Q: What does TPSS give for Hg substituting for In (site 6 of 6) in In6P5Sb in Pm (1 in 12)?
A: The computed gap between filled and empty levels is 0.000 eV.

Q: What does r2SCAN give for a phosphorus substitutional on silicon (site 3 of 3) in GeSi3 in P-6m2 (with 16.7% phosphorus)?
A: The computed gap between filled and empty levels is 0.000 eV.

Q: What does LDA give for a neutral tin antisite on the germanium site (site 2 of 3) in Sn2Si4C3Ge3 in P3m1 (36 atoms/cell)?
A: The computed gap between filled and empty levels is 0.000 eV.

Q: What does WC give for a boron substitutional on nitrogen in Nb2TaN3 in R32 (doped at 1 in 12, biaxially strained by -1% in the (0001) plane)?
A: The computed gap between filled and empty levels is 0.000 eV.